- LiZnSnSbO6 [R3]: r²SCAN+rVV10, averaged at 300 K average hole effective mass 3.38 m0